Calculated properties

| compound | symmetry | method | enthalpy of formation [eV/atom] |
|---|---|---|---|
| ordered Mg0.6Zn0.4O | No. 71 | r²SCAN | -2.40 |